Computed values

amorphous indium gallium zinc oxide with an atomic ratio of In:Ga:Zn = 2:1:1, O atom (bonded to 3 In and 1 Zn at 1.94 to 2.19 Å), defect-free, quenched sample 2 | LAK on r²SCAN geometries (remark: such values missed their lab check; a learned potential made the glass) | quadrupole coupling C_Q of ¹⁷O: -1.61 MHz
a-SiOCN (11 at.% H, Si40O40N18C10H14 supercell), one H2 molecule, at one cell's bottleneck, in a ring of 7 Si, 2 N and 5 O atoms, centred 1.76 Å from the nearest atom of the undisturbed glass, closest contact H to O 2.10 Å | PBE0-D3(BJ) on r²SCAN+rVV10 geometries (remark: not checked against measurements; the glass is a bond-switching model) | barrier to permeation (highest point of the easiest path through the glass, relative to the free gas): 0.90 eV | barrier to diffusion (highest point of the easiest path through the glass, relative to the lowest site): 1.06 eV
Co substituting for Sc at the Σ5 (210)[001] symmetric tilt grain boundary in L12 Al3Sc, substituting on the most open Sc site, one solute atom per 1.12 nm² | r2SCAN (remark: not checked against measurements; the solute relaxes over 1 Å off that site) | segregation energy from a substitutional site in bulk Al3Sc (negative if bound): -0.56 eV
the gas-phase reaction W(NtBu)2Br2 → W(NtBu)2Br + Br | a collision-limit estimate on ωB97M(2)//PBE0-D3(BJ) (remark: not checked against measurements) | log10 of an upper bound on the high-pressure rate constant in s⁻¹ (200 °C): -24.9 | log10 of an upper bound on the high-pressure rate constant in s⁻¹ (300 °C): -17.4 | log10 of an upper bound on the high-pressure rate constant in s⁻¹ (400 °C): -12.1
reaction CN* → C* + N* on Si-terminated C49-TiSi2(021) (axes a < c < b) | rev-vdW-DF2 (remark: this method missed its lab check) | activation barrier from the adsorbed reactant: 0.69 eV
gaseous Mo(CO)2(NH3)⁻, doublet, anion of: amminedicarbonylmolybdenum | ωB97M-V//ωB97X-D3(BJ) | electronic energy of the quartet relative to the doublet: 0.23 eV
the gas-phase reaction Hf(CH3O)(MeCp)2(CH3) → Hf(MeCp)2(CH3) + CH3O | PBE0-D3(BJ) (remark: not checked against measurements) | reaction enthalpy at 298 K: 422.4 kJ/mol | reaction entropy at 298 K and 1 bar: 184 J/(mol K)
H dopant on the O site at the 180° (010) domain wall in orthorhombic Pca2_1 HfO2, with the tetragonal pattern reversed and the polar layers in register, which is locally Pbca, charge +1, defect at (0.25, 0.75, 0.25) of the non-polar parent's cell, 3-fold O site, one defect per 53 Å² of wall | LDA on r²SCAN+rVV10 geometries (remark: not checked against measurements; uncorrected for its images' field, which can attract the wall) | binding energy to the wall (positive if they attract): 0.001 eV | size of its energy difference between the two domains: 0.000 eV
interstitial Cl in amorphous In-Ga oxide (In:Ga = 2:1), at a site where it rests at charge -1 as a chloride ion, with Cl bonded to In at 2.54 Å, In at 2.66 Å, In at 2.68 Å, Fermi level at the conduction band minimum, against ½Cl2 | HSE06 (remark: a learned potential made the glass; not checked against measurements; one site in one model) | formation energy (charge -1): -0.35 eV
rutile TiO2 (P42/mnm), Mo on Ti's site | HSE06 (remark: less sure for a partly filled d or f shell; a charge may not be stable; the host's gap is unsure) | transition level above valence band (+1/0): 2.54 eV | transition level below conduction band (+1/0): 0.87 eV | transition level above valence band (0/-1): 2.78 eV | transition level below conduction band (0/-1): 0.62 eV
amorphous indium gallium zinc oxide with an atomic ratio of In:Ga:Zn = 4:2:3, O atom (neighbours Ga at 1.81 Å (which has 4 O), Ga at 1.85 Å (4 O), Zn at 2.13 Å (4 O), In at 2.35 Å (6 O); 3.1 Å from the defect) at an O vacancy (charge +2; the missing O was bonded to 1 In, 1 Ga and 2 Zn; nearest metals Zn at 2.3 Å, Zn at 2.3 Å, Ga at 2.9 Å, Ga at 3.2 Å and In at 3.7 Å), 1 eV broadening, energy scale calibrated to ZnO's measured peak | r²SCAN with a full core hole (remark: such values missed their lab check; a learned potential made the glass; includes a lasting rearrangement of the glass) | onset of the O K-edge absorption (where the cross-section reaches 0.25 Mb): 532.95 eV | centroid of the O K-edge absorption (over 528 to 548 eV): 538.79 eV | peak energy of the O K-edge absorption (1st of 2 peaks): 535.0 eV | peak energy of the O K-edge absorption (2nd of 2 peaks): 541.6 eV
a free-standing (100) film of 6 cation layers cut from θ (C2/m) Al2O3, indexed on a 11.8 × 2.9 × 5.6 Å cell, 2×1 cell, with 1 × (O replaced by 2 F) on each face per 33 Å² cell | one-shot HSE06 on r²SCAN+rVV10 orbitals and geometries (remark: not checked against measurements; the k-mesh can miss a band edge) | electron affinity (from the bulk band edge, mean of both faces): 3.68 eV
β-Ga2O3 (010) surface without adsorbates, surface Ga atom (bonded to 5 O; 1.7 Å below the adsorbate-free surface's top heavy atom) beside the adsorbed product of the step HfCl4 → HfCl3* + Cl*, coverage 0.73 per nm² | PBEsol ΔSCF on r²SCAN+rVV10 geometries (remark: its lab check passed, but had no case like this; the surface is metastable, as it has a lower form; the product may have lower forms) | core-level Ga 2p3/2 binding-energy shift (relative to the substrate's own line): 0.75 eV
gas-phase dissociative ionization e⁻ + Ta(NtBu)F2 → Ta(NtBu)F⁺ + F + 2 e⁻ | B2GP-PLYP-D3(BJ)//ωB97X-D3(BJ) (remark: not checked against measurements) | thermochemical threshold energy at 0 K: 13.58 eV
the reaction MoO(NH2)* → MoO* + NH2* on Mo/N-terminated β-Mo2N(001) | rev-vdW-DF2 (remark: this method missed its lab check) | activation barrier from the adsorbed reactant: 1.32 eV
adsorbed AlCl3 on the hydroxylated (-111) surface of monoclinic ZrO2, with 4.5 bridging OH groups per nm², coverage 0.75 per nm², intact | HSE06-D3//r²SCAN+rVV10 (remark: not checked against measurements; a bond of the surface opens) | adsorption energy (against half a free Al2Cl6 molecule): -3.35 eV
ZrSiO4 (I41/amd), vacancy of Si, in its lowest form at each charge | r2SCAN (remark: not checked against measurements) | relaxation volume (charge -4, Fermi level at the valence band top): 14.5 Å³ | relaxation volume (charge -4, Fermi level at the conduction band bottom): -3.2 Å³ | slope of the formation energy with tensile biaxial strain in the (001) plane (charge -4, Fermi level at the valence band top): -160 meV/% | slope of the formation energy with tensile strain under uniaxial stress along [100] (charge -4, Fermi level at the valence band top): -76 meV/%
fluorine substituting for oxygen in amorphous gallium zinc oxide with Ga:Zn = 1:5, at an O site originally bonded to Ga at 1.80 Å, Zn at 1.89 Å, Zn at 1.98 Å, Fermi level at the conduction band minimum, against ½F2 and ½O2 | DD-PBE0 (remark: a learned potential made the glass; not checked against measurements; one site in one model) | formation energy (charge +1): -0.14 eV
gaseous VEtCl3, name: trichloro(ethyl)vanadium | ωB97X-D3(BJ) | largest Cl-V-Cl angle: 117 degrees
dissociative ionization of gaseous CoCl2(OH) into CoCl(OH) + Cl⁺ + 2 e⁻ by electron impact | CCSD(T)//ωB97X-D3(BJ) (remark: not checked against measurements) | thermochemical threshold energy at 0 K: 14.95 eV
amorphous Si3N4 with 4.3 NH2 and 4.3 NH per nm², etch step (*N)SiF3 + H2O(g) → *NH + SiF3(OH)(g) (H2O breaking the last Si-N back bond; once the site has reacted with 2 HF; the site also has a dative bond to *NH2), at the Si that starts bonded to F at 1.61, F at 1.61, F at 1.63, N at 1.73 and N at 2.15 Å, whose 1.73 Å bond breaks, 1.16 nm² cell | rev-vdW-DF2//r²SCAN+rVV10 (remark: not checked against measurements; its edge-sharing tetrahedra may be unusually reactive; one patch of a glass that a learned potential made; one site of one small amorphous model; the surface is metastable, as it has a lower form) | reaction energy (from the separated reactants to the separated products): -0.12 eV | reaction energy (from the separated reactants to the adsorbed products, before desorption): -0.74 eV | desorption energy of the gaseous product: 0.62 eV
the gas-phase dissociative electron attachment e⁻ + SiH2Me2 → SiHMe2⁻ + H | ωB97M-V//ωB97X-D3(BJ) (remark: not checked against measurements) | thermochemical threshold energy at 0 K: 3.01 eV
cubic NTi (Fm-3m), dissolved Zn, rich limits set by the pure elements or spontaneous vacancies, ignoring other compounds | RPBE on r²SCAN geometries (remark: the same calculation in r2SCAN missed its lab check) | equilibrium activation energy of diffusion by N vacancies, from its most stable site (Ti-rich): 3.92 eV | equilibrium activation energy of diffusion by N vacancies, from its most stable site (N-rich): 9.21 eV
Se + Mo system (two neutral atoms in free space), lowest electronic state found, spin-unrestricted | scalar-relativistic r²SCAN | expectation value of S² (0.3 Å apart): 1.00 | expectation value of S² (0.35 Å apart): 0.00 | expectation value of S² (0.4 Å apart): 0.00 | expectation value of S² (0.45 Å apart): 2.01 | expectation value of S² (0.5 Å apart): 2.00 | expectation value of S² (0.6 Å apart): 0.00
amorphous HfO2 with 6.7 OH per 100 Å² of surface, reaction O-H* + Hf(OtBu)4 → O-Hf(OtBu)3* + tBuOH (Hf(OtBu)4 = tetrakis(tert-butoxo)hafnium) at a full inhibitor layer of butylphosphonic acid (bound by BuPO3H2 + OH* → PC4H10O3* + H2O; 3.3 per nm²), less one molecule per cell,, 1.19 nm² cell, gas at 10 Pa | transition-state theory on rev-vdW-DF2//r²SCAN+rVV10 (remark: not checked against measurements; a surface atom is drawn up, over an unknown barrier; an unconfirmed saddle; crowded by its periodic images; one patch of a glass that a learned potential made; the separated products may be too high; with estimated vibrations) | log10 of the net rate per site in s⁻¹, ignoring competing reactions (150 °C): -5.8 | log10 of the net rate per site in s⁻¹, ignoring competing reactions (250 °C): -5.0 | log10 of the net rate per site in s⁻¹, ignoring competing reactions (350 °C): -4.4
MIM structure with a monoclinic ZrO2(010) dielectric, TiN(001) electrodes and 5.5 × 10¹⁴ cm⁻² of excess O, Zr atom (bonded to 8 O at 2.00 to 2.63 Å; bonded to the added O; 3.4 Å into the monoclinic ZrO2(010) from the electrode's outer plane) at interstitial O (1.8 Å into the monoclinic ZrO2(010) from the electrode's outer plane) in a stack | r²SCAN ΔSCF (remark: atoms' shifts narrowly missed their lab check; one small model of the interface; includes a wider rearrangement of the stack; the oxide's binding energies are probably too high) | difference of the Zr 3d binding energy from that of gaseous ZrF4 (the solid's counted from the Fermi level, and the gas's from the vacuum level): -9.08 eV
gaseous Ta(NMe2)3, name: tris(dimethylamido)tantalum | ωB97M-V//ωB97X-D3(BJ) (remark: not checked against measurements; the ion is at best metastable) | adiabatic electron affinity: -0.15 eV | anion vertical detachment energy: 0.25 eV
Si(100)-(2×1), with one NH2 and one H on each dimer, and every NH2 on the same side of the row, band of the bend of SiH bonded to three Si (2 modes per cell) at the reacting site before the step N-H* + SiMe3(NMe2) → N-SiMe3* + HNMe2, 1.2 nm² cell | PBEsol | harmonic wavenumber (intensity-weighted mean): 582 cm-1
gas-phase dissociative electron attachment e⁻ + MoCl2(PMe3) → MoCl(PMe3)⁻ + Cl | B2GP-PLYP-D3(BJ)//ωB97X-D3(BJ) (remark: not checked against measurements; spin-contaminated; an electronic state is unsure) | thermochemical threshold energy at 0 K: 3.94 eV
(101)-oriented α-cristobalite SiO2 with a single-silanol surface concentration of 4.9 × 10¹⁴ cm⁻², C atom (in C16H42N4Zr; bonded to 2 H, N and C; one of 8 alike) of reacted Zr(NEt2)4 (turned into C16H42N4Zr (with H2 from the slab, on O)), coverage 0.61 per nm² | r²SCAN ΔSCF on r²SCAN+rVV10 geometries (remark: not checked against measurements; other products may be lower) | core-level C 1s binding-energy shift (relative to C bonded to 2 H, N and C in gaseous Zr(NEt2)4): 0.76 eV | initial-state part of the C 1s shift (relative to C bonded to 2 H, N and C in gaseous Zr(NEt2)4): 1.37 eV | final-state (screening) part of the C 1s shift (relative to C bonded to 2 H, N and C in gaseous Zr(NEt2)4): -0.61 eV
ordinary bond between two Si atoms near the boundary between SiO2 and Si0.75Ge0.25(001) epitaxially strained to Si, 1.6 Å into the Si0.75Ge0.25 from interface 1, total charge 0, reaction: Si-Si + NH3 → Si-NH2 + H-Si | HSE06 (remark: one path at one site in one model; the bonds that change differ from those named; the start differs between HSE06 and r2SCAN; not checked against measurements) | energy of the initial state relative to the neutral site alone and NH3 in the gas: 0.38 eV
a-InGaZnO4 at a low density of 4.75 g/cm³, In atom (bonded to 6 O; 3.81 Å from the defect) at an O vacancy holding one H (charge +1; as H on metal; the missing O was bonded to 2 Ga and 1 Zn; nearest metals Ga at 1.7 Å, Ga at 1.9 Å, Zn at 2.3 Å, Ga at 3.6 Å and In at 3.8 Å) | HSE06 on r²SCAN geometries (remark: such values missed their lab check, which had only other elements; a learned potential made the glass) | quadrupole coupling C_Q of ¹¹⁵In: -248 MHz